cubic LuRuGa3 in Pm-3m
functional: DFT-r2SCAN
formation energy from the elements: -0.60 eV/atom

trigonal V3B5As in P-3m1
functional: DFT-r2SCAN
ρ: 5.33 g/cc
cohesive energy (E_coh): 6.00 eV/atom
density of states at the Fermi level: 0.444 per eV per atom